DFT results

Compound, System, Functional, Remark, Initial-state O 1s core-level shift (CLS) from the mean O binding energy in the defect-free film [eV], "O 1s BE shift (initial state only, same atom, defective minus pristine) [eV]"
glassy InGaZnO4, "O atom (bonded to 1 In, 1 Ga and 2 Zn; 2.64 Å from the defect) at an O vacancy (charge +2; the missing O was bonded to 1 In and 2 Ga; nearest metals In at 2.1 Å, Ga at 2.6 Å, Ga at 2.7 Å, Ga at 2.8 Å and Zn at 3.0 Å)", r²SCAN, "not checked against measurements; a learned potential made the glass; includes a lasting rearrangement of the glass; without the cell's charged background, about 0.2 eV higher per unit of positive charge; with the core hole its sign may differ", 0.78, 0.24